At the LDA level, ZnSc$_2$SeS$_3$ (Cm) shows a volume per atom of 23.7 Å³ per atom.